BaZnMoF7 (space group P21/c) / r2SCAN+U / formation energy -3.2 eV/atom
low-temperature argyrodite Li$_{6}$AsS$_{5}$I / DFT (r2SCAN) / band centre from the valence band top (filled shells, I 5p) -1.14 eV
thallium plutonium vanadium chloride TlPuVCl$_{6}$ (space group P$\bar{3}$1c) / r2SCAN+U / mean Bader basin volume (Tl) 34.2 Å³ / mean Bader basin volume (Pu) 20.7 Å³ / mean Bader basin volume (V) 11.5 Å³ / mean Bader basin volume (Cl) 33.2 Å³
copper vanadium oxide Cu$_{3}$V$_{4}$O$_{12}$ (space group Im$\bar{3}$) / r2SCAN+U / field gradient Vzz (Cu) -9.37 ×10²¹ V/m² / field gradient's asymmetry (Cu) 0.02 / quadrupole coupling size (Cu) 49.9 MHz / highest NQR line (Cu) 24.9 MHz / field gradient Vzz (V) 1.35 ×10²¹ V/m² / field gradient's asymmetry (V) 0.00